Formula  Case  Functional  Remark  Result
amorphous MoO3 with 4.1 OH per nm² (a model of molybdenum's native oxide), carrying the product of O-H* + Ru(acac)3 → O-Ru(acac)2* + Hacac  H2 adsorbed, 1.46 nm² cell, gas at 10 Pa  transition-state theory on optB88-vdW//r²SCAN+rVV10  not checked against measurements; one patch of a glass that a learned potential made; the precursor's own reaction is doubtful  log10(equilibrium coverage) of the molecularly adsorbed species at 250 °C, as a fraction of sites and with reactions neglected -7.0
clean TiN(100)  reaction [C5H7N2]* + Mo(CO)6 → [C5H7N2]Mo(CO)5* + CO at a full inhibitor layer of 1,3-dimethylimidazol-2-ylidene (bound by IMe → C5H7N2* + ½ H2; 3.4 per nm²), 1.78 nm² cell, gas at 10 Pa  transition-state theory on optB88-vdW//r²SCAN+rVV10  not checked against measurements; from a constrained structure, not a true saddle; its electronic state is in doubt; the adsorbed precursor is ionized, so this holds only at about one per cell; with estimated vibrations  log k (base 10, k in s⁻¹) for the surface reaction from the adsorbed state at 250 °C -22.4
a-Al2O3 with 7.2 F/nm²  tetrakis(ethylmethylamido)hafnium adsorbed, 2.22 nm² cell, gas at 10 Pa  transition-state theory on HSE06-D3(BJ)//r²SCAN+rVV10  not checked against measurements; includes a rearrangement of the surface; one patch of a glass that a learned potential made; the slab has a lower form  log10(equilibrium coverage) of the molecularly adsorbed species at 250 °C, as a fraction of sites and with reactions neglected 0.0
monoclinic HfO2(-111) chlorinated to 2.3 Cl/nm² at terminal sites and 6.9 Cl/nm² at bridging sites  MoO2Cl2 adsorbed, 1.31 nm² cell, gas at 10 Pa  transition-state theory on ωB97M-V//r²SCAN+rVV10  not checked against measurements; includes the strain of a crowded layer  log10(equilibrium coverage) of the molecularly adsorbed species at 250 °C, as a fraction of sites and with reactions neglected -8.4
bare Ru(0001)  reaction Hf(NMe2)4 → Hf(NMe2)3* + NMe2* (Hf(NMe2)4 = tetrakis(dimethylamido)hafnium) at a full inhibitor layer of 1-hexene (bound by BuCHCH2 → C6H11* + ½ H2; 4.4 per nm²), less one molecule per cell,, 1.57 nm² cell  r²SCAN+rVV10  not checked against measurements; a structure isn't fully relaxed; from a constrained structure, not a true saddle; the inhibitors move aside, over an unknown barrier  TS energy relative to separated reactants 1.47 eV; E_a from the adsorbed state 2.53 eV; ΔE‡ shift of the TS level by the inhibitor (inhibited − uninhibited, best site on each) 4.67 eV
wurtzite CoO(0001) with 5.7 bridging OH per nm² (a model of cobalt's native oxide)  reaction C3H9Si* + H2O → C3H10OSi + H* at a full inhibitor layer of (dimethylamino)trimethylsilane (bound by SiMe3(NMe2) + H* → SiC3H9* + C2H7N; 2.8 per nm²), 1.40 nm² cell  optB88-vdW//r²SCAN+rVV10  r2SCAN+rVV10 missed its lab check on layers' densities and losses; this method nearly closes the oxide's gap  reaction energy to the adsorbed products, relative to the separated reactants -0.14 eV; reaction energy between isolated reactants and isolated products 0.79 eV; desorption energy E_des of the gas-phase product 0.93 eV
methylated a-SiO2 slab modeling SiOCH, bearing 2.8 Si-CH3 groups and 1.4 OH groups per nm²  Si(NCO)4 adsorbed, 1.45 nm² cell  transition-state theory on rev-vdW-DF2//r²SCAN+rVV10  not checked against measurements; one patch of a glass that a learned potential made; the slab may have a lower form  log10 of the molecular desorption rate constant in s⁻¹ at 150 °C 12.4
wurtzite ZnO(0001) surface hydroxylated with 5.6 OH/nm² at bridging sites  reaction O-H* + Ru(EtCp)2 → O-Ru(EtCp)* + EtCpH (Ru(EtCp)2 = bis(ethylcyclopentadienyl)ruthenium) at a full inhibitor layer of aniline (bound by aniline + OH* → C6H6N* + H2O; 4.9 per nm²), less one molecule per cell,, 1.44 nm² cell  HSE06-D3(BJ)//r²SCAN+rVV10  not checked against measurements; from a constrained structure, not a true saddle; the polar slab has an unscreened field  TS energy relative to separated reactants 5.60 eV; E_a from the adsorbed state 6.36 eV; ΔE‡ shift of the TS level by the inhibitor (inhibited − uninhibited, best site on each) 4.63 eV
bare Mo(110)  reaction [C6H5N]H* + Ta(NtBu)(NMe2)3 → [C6H5N]Ta(NtBu)(NMe2)2* + HNMe2 (Ta(NtBu)(NMe2)3 = (tert-butylimido)tris(dimethylamido)tantalum) at a full inhibitor layer of aniline (bound by aniline → C6H6N* + ½ H2; 2.6 per nm²), 1.54 nm² cell  r²SCAN+rVV10  -  reacting H-N distance at the transition state (shorter of two) 1.31 Å; max of the two reacting H-N distances at the TS 1.34 Å; reacting Ta-N distance at the transition state (shorter of two) 2.28 Å; max of the two reacting Ta-N distances at the TS 2.43 Å
bare Cu(111) slab  reaction [C4H9S]* + SiH3(NSi2H6) → NSi2H6* + [C4H9S]SiH3 at a full inhibitor layer of butanethiol (bound by BuSH → C4H9S* + ½ H2; 6.1 per nm²), 1.48 nm² cell  rev-vdW-DF2//r²SCAN+rVV10  not checked against measurements; a surface atom is drawn up, over an unknown barrier; from a constrained structure, not a true saddle  TS energy relative to separated reactants 4.74 eV; E_a from the adsorbed state 5.06 eV
bare Pt(111) slab  bis(acetylacetonato)dicarbonylruthenium adsorbed, 1.67 nm² cell  r²SCAN+rVV10  the adsorbed molecule has a nearly broken bond  change in the cell's dipole moment on adsorption (positive if its positive end points outward) 1.34 e Å; ΔWF upon adsorption -1.44 eV; ZPVE contribution to the adsorption energy -0.06 eV; ΔS_ads^harm at 250 °C, 1 bar -254 J/(mol K)
bare W(110) slab  reaction AlCl3 → AlCl3* (between the inhibitors) at a full inhibitor layer of butanethiol (bound by BuSH → C4H9S* + ½ H2; 6.1 per nm²), less one molecule per cell,, 1.48 nm² cell  optB88-vdW//r²SCAN+rVV10  not checked against measurements; the inhibitors move aside, over an unknown barrier; the reference layer relaxed to a lower form; the top may be a constrained point on the way into the layer  TS energy relative to separated reactants 0.24 eV; E_a from the adsorbed state 0.81 eV
a-Si2N2O (NH2: 1.7 nm⁻², OH: 3.4 nm⁻², NH: 3.4 nm⁻²)  tetrakis(tert-butoxo)hafnium adsorbed, 1.18 nm² cell  r²SCAN+rVV10  not checked against measurements; a lower, reacted state exists; crowded by its periodic images; one patch of a glass that a learned potential made; the slab has a lower form  adsorption energy of the intact molecule, negative when bound -1.33 eV
bare TiC(100)  reaction Ru(dmbd)(CO)3 → C9H9O3Ru* + H* (by C-H scission; Ru(dmbd)(CO)3 = tricarbonyl(2,3-dimethylbutadiene)ruthenium), 1.21 nm² cell, gas at 10 Pa  transition-state theory on optB88-vdW//r²SCAN+rVV10  r2SCAN+rVV10 missed its lab check on sticking probabilities; the product can fall back, so it assumes a further step that takes 1 s; with estimated vibrations  log10 of the net rate per site in s⁻¹ at 150 °C, ignoring competing reactions -9.1; log10 of the net rate per site in s⁻¹ at 250 °C, ignoring competing reactions -7.6; log10 of the net rate per site in s⁻¹ at 350 °C, ignoring competing reactions -8.8; log10 of the net rate per site in s⁻¹ at 450 °C, ignoring competing reactions -9.7
Si(110), with one H on each top Si atom  reaction Si-H* + GeCl4 → Si-Cl* + GeHCl3, 1.25 nm² cell, gas at 10 Pa  transition-state theory on r²SCAN+rVV10  this method missed its lab check on sticking probabilities  log10 of the net rate per site in s⁻¹ at 150 °C, ignoring competing reactions -17.6; log10 of the net rate per site in s⁻¹ at 250 °C, ignoring competing reactions -14.2; log10 of the net rate per site in s⁻¹ at 350 °C, ignoring competing reactions -11.9; log10 of the net rate per site in s⁻¹ at 450 °C, ignoring competing reactions -10.2
β-Si3N4(0001) slab with surface densities of 6.0 nm⁻² for Cl and 6.0 nm⁻² for NH  reaction Cl* + HfCp(NMe2)3 → NMe2* + Hf(C5H5)Cl(NMe2)2 (HfCp(NMe2)3 = (cyclopentadienyl)tris(dimethylamido)hafnium), 1.50 nm² cell  ωB97M-V//r²SCAN+rVV10  r2SCAN+rVV10 missed its lab check on barriers  E_a from the adsorbed state 2.60 eV; TS energy relative to separated reactants 1.87 eV